compound & case & functional & remark & result \\
\hline
gas-phase reaction SiCl3(StBu) → SiCl3 + StBu & - & a collision-limit estimate on CCSD(T)//PBE0-D3(BJ) & not checked against measurements & log10 of an upper bound on the high-pressure rate constant in s⁻¹ at 200 °C -20.5; log10 of an upper bound on the high-pressure rate constant in s⁻¹ at 300 °C -13.5; log10 of an upper bound on the high-pressure rate constant in s⁻¹ at 400 °C -8.5 \\
gas-phase reaction ReCp(CO)2(CNMe) → ReCp(CO)(CNMe) + CO & CNMe: methyl isocyanide & a collision-limit estimate on ωB97M(2)//PBE0-D3(BJ) & not checked against measurements; a ground state's spin is unsure & log10 of an upper bound on the high-pressure rate constant in s⁻¹ at 200 °C -14.7; log10 of an upper bound on the high-pressure rate constant in s⁻¹ at 300 °C -9.0; log10 of an upper bound on the high-pressure rate constant in s⁻¹ at 400 °C -5.0 \\
gas-phase reaction HfCp(OH)3 → HfCp(OH)2 + OH & - & a collision-limit estimate on r²SCAN-D4//PBE0-D3(BJ) & not checked against measurements & log10 of an upper bound on the high-pressure rate constant in s⁻¹ at 200 °C -38.2; log10 of an upper bound on the high-pressure rate constant in s⁻¹ at 300 °C -28.6; log10 of an upper bound on the high-pressure rate constant in s⁻¹ at 400 °C -21.8 \\
the gas-phase reaction ScCl3(thf) → ScCl3 + THF & thf: tetrahydrofuran & a collision-limit estimate on CCSD(T)//PBE0-D3(BJ) & not checked against measurements & log10 of an upper bound on the high-pressure rate constant in s⁻¹ at 200 °C -1.2; log10 of an upper bound on the high-pressure rate constant in s⁻¹ at 300 °C 2.2; log10 of an upper bound on the high-pressure rate constant in s⁻¹ at 400 °C 4.5 \\
the gas-phase reaction Si(SiH3)(OMe)3 → Si(OMe)3 + SiH3 & - & a collision-limit estimate on PBE0-D3(BJ) & not checked against measurements & log10 of an upper bound on the high-pressure rate constant in s⁻¹ at 200 °C -17.4; log10 of an upper bound on the high-pressure rate constant in s⁻¹ at 300 °C -11.2; log10 of an upper bound on the high-pressure rate constant in s⁻¹ at 400 °C -6.9 \\
gas-phase reaction [ZnF2]2 → 2 ZnF2 & - & a collision-limit estimate on PBE0-D3(BJ) & not checked against measurements & log10 of an upper bound on the high-pressure rate constant in s⁻¹ at 200 °C 3.3; log10 of an upper bound on the high-pressure rate constant in s⁻¹ at 300 °C 5.6; log10 of an upper bound on the high-pressure rate constant in s⁻¹ at 400 °C 7.2 \\
gas-phase reaction SiMe3(nBu) → SiMe3 + nBu & - & a collision-limit estimate on CCSD(T)//PBE0-D3(BJ) & not checked against measurements & log10 of an upper bound on the high-pressure rate constant in s⁻¹ at 200 °C -20.9; log10 of an upper bound on the high-pressure rate constant in s⁻¹ at 300 °C -13.7; log10 of an upper bound on the high-pressure rate constant in s⁻¹ at 400 °C -8.7 \\
gas-phase reaction [BH2F]2 → 2 BH2F & - & a collision-limit estimate on ωB97M(2)//PBE0-D3(BJ) & not checked against measurements & log10 of an upper bound on the high-pressure rate constant in s⁻¹ at 200 °C 11.9; log10 of an upper bound on the high-pressure rate constant in s⁻¹ at 300 °C 13.0 \\
the gas-phase reaction Ge(OtBu)4 → Ge(OtBu)3 + OtBu & - & a collision-limit estimate on PBE0-D3(BJ) & not checked against measurements & log10 of an upper bound on the high-pressure rate constant in s⁻¹ at 200 °C -19.4; log10 of an upper bound on the high-pressure rate constant in s⁻¹ at 300 °C -12.3; log10 of an upper bound on the high-pressure rate constant in s⁻¹ at 400 °C -7.3 \\
gas-phase reaction YCl3(CO) → YCl3 + CO & - & a collision-limit estimate on ωB97M-V//PBE0-D3(BJ) & not checked against measurements & log10 of an upper bound on the high-pressure rate constant in s⁻¹ at 200 °C 10.5; log10 of an upper bound on the high-pressure rate constant in s⁻¹ at 300 °C 11.6; log10 of an upper bound on the high-pressure rate constant in s⁻¹ at 400 °C 12.3 \\
gas-phase reaction GeH2Me2 → GeH2Me + Me & - & a collision-limit estimate on ωB97M(2)//PBE0-D3(BJ) & not checked against measurements & log10 of an upper bound on the high-pressure rate constant in s⁻¹ at 200 °C -18.5; log10 of an upper bound on the high-pressure rate constant in s⁻¹ at 300 °C -12.0; log10 of an upper bound on the high-pressure rate constant in s⁻¹ at 400 °C -7.5 \\
gas-phase reaction [ZnMe(NEt2)]2 → 2 ZnMe(NEt2) & - & a collision-limit estimate on CCSD(T)//PBE0-D3(BJ) & not checked against measurements & log10 of an upper bound on the high-pressure rate constant in s⁻¹ at 200 °C 3.9; log10 of an upper bound on the high-pressure rate constant in s⁻¹ at 300 °C 6.6; log10 of an upper bound on the high-pressure rate constant in s⁻¹ at 400 °C 8.5 \\
the gas-phase reaction AlH2(NiPr2) → AlH2 + NiPr2 & - & a collision-limit estimate on CCSD(T)//PBE0-D3(BJ) & not checked against measurements & log10 of an upper bound on the high-pressure rate constant in s⁻¹ at 200 °C -24.1; log10 of an upper bound on the high-pressure rate constant in s⁻¹ at 300 °C -16.6; log10 of an upper bound on the high-pressure rate constant in s⁻¹ at 400 °C -11.3 \\
gas-phase reaction SeH2 → SeH + H & - & a collision-limit estimate on ωB97M-V//PBE0-D3(BJ) & not checked against measurements & log10 of an upper bound on the high-pressure rate constant in s⁻¹ at 200 °C -19.7; log10 of an upper bound on the high-pressure rate constant in s⁻¹ at 300 °C -13.5; log10 of an upper bound on the high-pressure rate constant in s⁻¹ at 400 °C -9.1 \\
gas-phase reaction MoOF3 → MoF3 + O & - & a collision-limit estimate on ωB97M-V//PBE0-D3(BJ) & not checked against measurements & log10 of an upper bound on the high-pressure rate constant in s⁻¹ at 200 °C -45.9; log10 of an upper bound on the high-pressure rate constant in s⁻¹ at 300 °C -34.9; log10 of an upper bound on the high-pressure rate constant in s⁻¹ at 400 °C -27.3 \\
gas-phase reaction Ge(iBu)4 → Ge(iBu)3 + iBu & - & a collision-limit estimate on r²SCAN-D4//PBE0-D3(BJ) & not checked against measurements & log10 of an upper bound on the high-pressure rate constant in s⁻¹ at 200 °C -10.2; log10 of an upper bound on the high-pressure rate constant in s⁻¹ at 300 °C -4.5; log10 of an upper bound on the high-pressure rate constant in s⁻¹ at 400 °C -0.5 \\
gas-phase reaction [AlMe2(SH)]2 → 2 AlMe2(SH) & - & a collision-limit estimate on ωB97M-V//PBE0-D3(BJ) & not checked against measurements & log10 of an upper bound on the high-pressure rate constant in s⁻¹ at 200 °C 3.3; log10 of an upper bound on the high-pressure rate constant in s⁻¹ at 300 °C 6.2; log10 of an upper bound on the high-pressure rate constant in s⁻¹ at 400 °C 8.2 \\
gas-phase reaction SnMe3(SiMe3) → SnMe3 + SiMe3 & - & a collision-limit estimate on PBE0-D3(BJ) & not checked against measurements & log10 of an upper bound on the high-pressure rate constant in s⁻¹ at 200 °C -11.6; log10 of an upper bound on the high-pressure rate constant in s⁻¹ at 300 °C -6.3; log10 of an upper bound on the high-pressure rate constant in s⁻¹ at 400 °C -2.5 \\
gas-phase reaction GeH3Et → GeH2Et + H & - & a collision-limit estimate on ωB97M(2)//PBE0-D3(BJ) & not checked against measurements & log10 of an upper bound on the high-pressure rate constant in s⁻¹ at 200 °C -22.6; log10 of an upper bound on the high-pressure rate constant in s⁻¹ at 300 °C -15.7; log10 of an upper bound on the high-pressure rate constant in s⁻¹ at 400 °C -10.8 \\
gas-phase reaction [Mg(SiMe3)2]2 → 2 Mg(SiMe3)2 & - & a collision-limit estimate on PBE0-D3(BJ) & not checked against measurements & log10 of an upper bound on the high-pressure rate constant in s⁻¹ at 200 °C 9.1; log10 of an upper bound on the high-pressure rate constant in s⁻¹ at 300 °C 11.0; log10 of an upper bound on the high-pressure rate constant in s⁻¹ at 400 °C 12.2 \\
gas-phase reaction SnMe3(NEt2) → SnMe3 + NEt2 & - & a collision-limit estimate on CCSD(T)//PBE0-D3(BJ) & not checked against measurements & log10 of an upper bound on the high-pressure rate constant in s⁻¹ at 200 °C -10.6; log10 of an upper bound on the high-pressure rate constant in s⁻¹ at 300 °C -5.3; log10 of an upper bound on the high-pressure rate constant in s⁻¹ at 400 °C -1.7 \\
gas-phase reaction ScCp2(NMe2) → ScCp2 + NMe2 & - & a collision-limit estimate on PBE0-D3(BJ) & not checked against measurements & log10 of an upper bound on the high-pressure rate constant in s⁻¹ at 200 °C -12.1; log10 of an upper bound on the high-pressure rate constant in s⁻¹ at 300 °C -6.4; log10 of an upper bound on the high-pressure rate constant in s⁻¹ at 400 °C -2.5 \\
the gas-phase reaction BHBr2 → BHBr + Br & - & a collision-limit estimate on PBE0-D3(BJ) & not checked against measurements & log10 of an upper bound on the high-pressure rate constant in s⁻¹ at 200 °C -30.1; log10 of an upper bound on the high-pressure rate constant in s⁻¹ at 300 °C -21.9; log10 of an upper bound on the high-pressure rate constant in s⁻¹ at 400 °C -16.2 \\
gas-phase reaction Y(NHtBu)3 → Y(NHtBu)2 + NHtBu & - & a collision-limit estimate on PBE0-D3(BJ) & not checked against measurements & log10 of an upper bound on the high-pressure rate constant in s⁻¹ at 200 °C -19.7; log10 of an upper bound on the high-pressure rate constant in s⁻¹ at 300 °C -12.5; log10 of an upper bound on the high-pressure rate constant in s⁻¹ at 400 °C -7.5 \\